Mg5Zn4Al4 intermetallic (I4/m, tetragonal), (1 0 1)-oriented surface, 3.8 Å thick by DFT-LDA (remark: doubtful) → density of states within about 0.2 eV of the Fermi energy 0.521 states/eV per atom
IrRh2Pt intermetallic (P4/mmm, tetragonal) by DFT-LDA → density of states within about 0.2 eV of the Fermi energy 1.090 states/eV per atom, Fermi velocity averaged over the Fermi surface 4.679 10⁵ m/s
NbNiTe5 (niobium nickel telluride) (Cmcm, orthorhombic), 2D form, 2 layers thick by rev-vdW-DF2 (remark: doubtful) → density of states within about 0.2 eV of the Fermi energy 0.281 states/eV per atom
ZrSi2-type HfGe2(1 1 0) surface, 11.0 Å thick by r²SCAN (remark: doubtful) → density of states within about 0.2 eV of the Fermi energy 0.317 states/eV per atom